Calculated properties

NH2/NH-terminated β-Si3N4(0001) (6.0 NH2/nm², 6.0 NH/nm²), etch step (*N)2(*NH)Si(CF3) + HCl(g) → (*N)2(*NH)SiCl + CHF3(g) (HCl replacing CF3), 1.50 nm² cell by transition-state theory on HSE06-D3(BJ)//r²SCAN+rVV10 (remark: r2SCAN+rVV10 missed its lab check on barriers; a higher saddle may lie on the way; a proton is already shared or passed in the adsorbed state) -> log10(k/s⁻¹) for barrier crossing from the adsorbed state at 25 °C -37.0, log10(k/s⁻¹) for barrier crossing from the adsorbed state at 250 °C -15.1, log10(k/s⁻¹) for barrier crossing from the adsorbed state at 600 °C -3.4
(110) surface of germanium with every outermost atom terminated by a single hydrogen atom, etch step (*Ge)(*GeH)GeF2 + HF(g) + HF(g) → (*Ge)GeF3 + *GeH2 + HF(g) (HF breaking the Ge-Ge chain bond, with a second HF as the proton's relay; once the site has reacted with 1 HF), 1.36 nm² cell by transition-state theory on rev-vdW-DF2//r²SCAN+rVV10 (remark: r2SCAN+rVV10 missed its lab check on barriers) -> log10(k/s⁻¹) for barrier crossing from the adsorbed state at 25 °C -14.3, log10(k/s⁻¹) for barrier crossing from the adsorbed state at 250 °C -3.1, log10(k/s⁻¹) for barrier crossing from the adsorbed state at 600 °C 2.8
α-cristobalite SiO2(101) slab with 4.9 single Si–OH groups per square nanometer of surface, reaction O-Ga(NMe2)2* + H2O → O-Ga(NMe2)(OH)* + HNMe2 (co-reactant's ligand exchange; following O-H* + Ga(NMe2)3 → O-Ga(NMe2)2* + HNMe2; the grafted Ga is bonded to one O and one OH of the surface), 1.63 nm² cell by transition-state theory on HSE06-D3(BJ)//r²SCAN+rVV10 (remark: r2SCAN+rVV10 missed its lab check on barriers; a barrierless path may exist; the products lie above the transition state) -> log10(k/s⁻¹) from the adsorbed state at 100 °C 10.2, log10(k/s⁻¹) from the adsorbed state at 200 °C 10.7, log10(k/s⁻¹) from the adsorbed state at 300 °C 11.1, log10(k/s⁻¹) from the adsorbed state at 400 °C 11.3
otherwise clean Si(001)-(2×1) surface whose top layer is Ge, reaction CH2CH(CH3)2* → H* + CH2C(CH3)2(g) (β-hydride elimination; the group's β H atom goes to a surface Ge atom that is two bonds from its site) at the two atoms of one dimer (Ge-CH2CH(CH3)2 and Ge-H), 2.36 nm² cell by transition-state theory on rev-vdW-DF2//r²SCAN+rVV10 (remark: not checked against measurements; a state with two lone dangling bonds may have a lower, spin-polarized form; the products lie above the transition state) -> log₁₀(k/s⁻¹) for barrier crossing at 400 °C 4.5, log₁₀(k/s⁻¹) for barrier crossing at 600 °C 6.5, log₁₀(k/s⁻¹) for barrier crossing at 800 °C 7.9, log₁₀(k/s⁻¹) for barrier crossing at 1000 °C 8.8
hydroxylated α-Al2O3(0001), with 15.3 bridging OH per nm², reaction O-GaEt2* + H2O → O-GaEt(OH)* + C2H6 (co-reactant's ligand exchange; following O-H* + GaEt3 → O-GaEt2* + C2H6; the grafted Ga is bonded to one O and one OH of the surface), 1.37 nm² cell by transition-state theory on r²SCAN+rVV10 (remark: this method missed its lab check on barriers) -> log10(k/s⁻¹) from the adsorbed state at 300 °C 4.6, log10(k/s⁻¹) from the adsorbed state at 400 °C 5.9
hydroxylated bixbyite In2O3(111), with 3.4 bridging OH per nm², reaction O-H* + InMe2(OiPr) → O-InMe(OiPr)* + CH4 (first ligand exchange), 1.78 nm² cell by transition-state theory on HSE06-D3(BJ)//r²SCAN+rVV10 (remark: r2SCAN+rVV10 missed its lab check on barriers) -> log10(k/s⁻¹) from the adsorbed state at 100 °C -6.7, log10(k/s⁻¹) from the adsorbed state at 200 °C -2.4, log10(k/s⁻¹) from the adsorbed state at 300 °C 0.4, log10(k/s⁻¹) from the adsorbed state at 400 °C 2.3
hydroxylated monoclinic HfO2(-111) with 2.3 terminal and 2.3 bridging OH/nm², reaction O-H* + Cu(hfac)(vtms) → O-Cu(vtms)* + Hhfac (first ligand exchange; vtms = vinyltrimethylsilane), 1.31 nm² cell by transition-state theory on ωB97M-V//r²SCAN+rVV10 (remark: r2SCAN+rVV10 missed its lab check on barriers; a higher saddle may lie on the way; a lower path may exist; other bonds change too; the products lie above the transition state) -> log10(k/s⁻¹) from the adsorbed state at 100 °C -12.8, log10(k/s⁻¹) from the adsorbed state at 200 °C -7.2, log10(k/s⁻¹) from the adsorbed state at 300 °C -3.6, log10(k/s⁻¹) from the adsorbed state at 400 °C -1.0
Si(110) whose outermost Si atoms each hold one H, reaction Si-H* + SiH3(NiPr2) → Si-SiH3* + HNiPr2 (ligand exchange on a hydrogen-ended surface), 1.25 nm² cell by transition-state theory on ωB97M-V//r²SCAN+rVV10 (remark: not checked against measurements) -> log10(k/s⁻¹) from the adsorbed state at 100 °C -6.1, log10(k/s⁻¹) from the adsorbed state at 200 °C -2.3, log10(k/s⁻¹) from the adsorbed state at 300 °C 0.2, log10(k/s⁻¹) from the adsorbed state at 400 °C 2.0